Calculated properties

## the gas-phase dissociative ionization e⁻ + CCl2BrI → CCl2I + Br⁺ + 2 e⁻
CCSD(T)//ωB97X-D3(BJ) results
0 K thermochemical limit for the reaction: 13.90 eV

## gas-phase ion-pair formation e⁻ + Ir(acac)(chd) → Ir(acac)⁻ + chd⁺ + e⁻, acac: acetylacetonato, chd: 1,3-cyclohexadiene
ωB97M-V//ωB97X-D3(BJ) results
remark: not checked against measurements; a ground state's spin is unsure
0 K thermochemical limit for the reaction: 11.42 eV

## gas-phase dissociative electron attachment e⁻ + MgH(OMe) → MgH + OCH3⁻
ωB97M-V//ωB97X-D3(BJ) results
remark: not checked against measurements
0 K thermochemical limit for the reaction: 2.70 eV

## gas-phase dissociative ionization e⁻ + Si(CH2Ph)F3 → SiF3 + CH2Ph⁺ + 2 e⁻
ωB97M-V//ωB97X-D3(BJ) results
remark: not checked against measurements
0 K thermochemical limit for the reaction: 11.00 eV